DFT results

cubic diamond (carbon), C–Al defect pair (Cᵢ–Al(C)), charge 0, spin 1/2, about C1 symmetry, nucleus: C with 4 C at 1.52 to 1.56 Å, 2.26 Å from the atom with the most spin
functional: DD-PBE0 on HSE06 geometries
¹³C isotropic hyperfine parameter a_iso: 39.4 MHz
anisotropic ¹³C HFC A_aniso (A∥ = A_iso + 2A_aniso): 3.92 MHz
local spin population from Voronoi analysis: 0.034 electrons

4H-carborundum, P–C defect pair (P(Si)–C(Si)), 4H polytype, charge 0, spin 1/2, on the quasi-cubic site of Si and the quasi-cubic site of Si, about C1 symmetry, nucleus: C with 1 C at 1.56 Å and 3 Si at 1.89 to 1.95 Å, 1.56 Å from the atom with the most spin
functional: DD-PBE0 on HSE06 geometries
remark: this charge is never the stable one
¹³C isotropic hyperfine parameter a_iso: -19.8 MHz
anisotropic ¹³C HFC A_aniso (A∥ = A_iso + 2A_aniso): 1.12 MHz
local spin population from Voronoi analysis: 0.012 electrons